[r2SCAN] dihafnium sulfide (Hf2S) (P63/mmc), +2.25% shear, axes [0001] and [11-20]: avg. NN distance r_NN = 2.605 Å, min. Hf–1NN distance = 2.605 Å, longest Hf bond length in the first coordination shell = 2.650 Å
[PBEsol] ZnMgO2 (C2/m), -3% (001) biaxial strain: elastic strain energy = 20.43 meV/atom, avg. in-plane stress (+ = tension) = -11.66 GPa
[optB88-vdW] OsP (Pnma): density of states within about 0.4 eV of the Fermi energy = 0.627 states/eV per atom
[PBEsol+D3] Cu2SrGeSe4 (I-42m) (remark: doubtful: it includes the strain energy of another functional's geometry): formation energy from the elements = -0.62 eV per atom
[r2SCAN] Ni5Au6 (Immm): calculated density = 15.01 g/cc, avg. NN distance r_NN = 2.602 Å, cell parameter a = 4.167 Å, b = 6.317 Å, cell parameter along the c axis = 12.40 Å, d_avg (Ni site to first-shell neighbours) = 2.704 Å
[rev-vdW-DF2] silver(I) cyanide (AgCN) (R3m), -0.5% (11-20) biaxial strain: calculated bandgap energy = 3.01 eV
[PET-OMat-S+D3(BJ) (machine-learned potential)] Bi5SbS4Te5 (P3m1), +2% (0001) biaxial strain: average volume per atom = 30.0 Å^3/atom
[PET-OMAD-S (machine-learned potential)] CaCu6Ge2 (P4/mmm): formation energy from the elements = -0.19 eV per atom
[HSE06+D3] PtSeS (P2/m), P2/m atomic arrangement with 58% mixed pairs: average volume per atom = 20.5 Å^3/atom
[PET-OMat-S (machine-learned potential)] Cu2YBaSi2 (P-3m1): C44 = 31.72 GPa, isotropic Poisson ratio (VRH) = 0.329, polycrystalline longitudinal sound velocity = 4.215 km s⁻¹, polycrystalline transverse sound velocity = 2.130 km s⁻¹, θ_D from elastic constants = 254.8 K
[PBEsol] fluorite-type neptunium dihydride, +1.6% (001) biaxial strain (remark: not the ground state): calculated bandgap energy = 0.00 eV
[PBEsol] Al2Ta3S6 (R32): calculated density = 6.837 g/cc, avg. NN distance r_NN = 2.483 Å, cell parameter a = 5.632 Å, cell parameter along the c axis = 20.93 Å, ⟨d_NN⟩ (Al site, 9-fold coordination) = 2.858 Å
[MACE-MPA-0 (machine-learned potential)] Ga2PdMn (P4/mmm) (remark: not the ground state): formation energy from the elements = -0.35 eV per atom
[r2SCAN] CaCuSbTe3 (P21/m) (remark: doubtful): harmonic average of the effective mass of holes over crystal directions = 0.716 mₑ
[LDA] SnZnSc2N4 (Pm): calculated direct gap E_g,dir = 0.944 eV
[optB88-vdW] Na2CsAsO4 (I-42m) (remark: doubtful): harmonic average of the effective mass of holes over crystal directions = 1.874 mₑ